## K2LiTi5O12 in No. 1, start: HSE06
G₀W₀@HSE06 results
G0W0 quasiparticle band gap with an HSE06 starting point: 2.99 eV
smallest same-spin direct gap from G0W0 on top of HSE06: 3.01 eV
splitting between majority- and minority-spin conduction band edges in HSE06-based G0W0: 2.39 eV
exchange splitting of the valence band maximum from G0W0 on top of HSE06: 0.04 eV

## LiFeCr4S8 in No. 2, start: HSE06
G₀W₀@HSE06 results
G0W0 quasiparticle band gap with an HSE06 starting point: 1.29 eV
smallest same-spin direct gap from G0W0 on top of HSE06: 1.39 eV
splitting between majority- and minority-spin conduction band edges in HSE06-based G0W0: 1.31 eV
exchange splitting of the valence band maximum from G0W0 on top of HSE06: 0.35 eV